{"formula": "TeO3(01-12) with a RhF3(01-12) overlayer", "xc": "r2SCAN+rVV10 with HSE06 band edges", "valence band offset of RhF3 with respect to TeO3 [eV]": 1.37, "conduction band offset of RhF3 with respect to TeO3 [eV]": 1.43}
{"formula": "ZnTiO3(0001) with a hexagonal BN(0001) overlayer", "xc": "r2SCAN+rVV10 with HSE06 band edges", "valence band offset of BN with respect to ZnTiO3 [eV]": -0.502, "conduction band offset of BN with respect to ZnTiO3 [eV]": 0.254}